Simulation summary

* amorphous InGaZnO4, O atom (bonded to 1 In and 2 Ga; 2.80 Å from the defect) at an O vacancy (charge 0; the missing O was bonded to 1 In, 1 Ga and 1 Zn; nearest metals Ga at 1.8 Å, In at 2.1 Å, Zn at 2.4 Å, Ga at 2.8 Å and Ga at 3.2 Å): LAK on r2SCAN geometries (remark: such values missed their lab check; a learned potential made the glass; it may ionize in a larger cell) oxygen-17 quadrupolar coupling C_Q 5.52 MHz